Computed values

At the HSE06 level, InAl5As6 (space group C2) shows a computed maximum gap around the Fermi energy of 2.093 eV and a computed HOMO-LUMO gap of 2.093 eV.